wurtzite CdO (space group P63mc), +2% biaxial strain in the (11-20) plane, other dimensions held / PBEsol / energy relative to the unstrained cell 7.933 meV/atom / mean in-plane stress, positive in tension 3.944 GPa
PdGeAs (space group F-43m, #216) / r²SCAN (remark: without LO-TO splitting) / highest zone-center phonon 161 cm⁻¹
CdSiAsF (space group P3m1, #156) / rev-vdW-DF2 / volume 20.5 Å³ per atom
Zn7S4Se3 (space group R3m, #160), ordered, space group R3m, 14% unlike pairs / PBE / density 4.514 g/cm³ / mean distance to the nearest neighbour 2.393 Å / lattice constant a 3.939 Å / lattice constant c 67.60 Å
In3Ga2AlSb6 (space group P3m1), P3m1 order with 0% unlike pairs / PBEsol / lattice constant a 4.477 Å / lattice constant c 21.89 Å / density 5.424 g/cm³ / mean distance to the nearest neighbour 2.706 Å
CoCuIn3 (space group P3m1, #156) / MACE-MPA-0 (machine-learned potential) (remark: without LO-TO splitting) / highest zone-center phonon 192 cm⁻¹
Li3CaGaTe4 (space group P-43m, #215) / r²SCAN / volume 29.9 Å³ per atom
ordered Hf0.5Ti0.5S2 (space group P-4m2, #115) / revPBE+U / hole mass (harmonic mean over directions) 0.387 m_e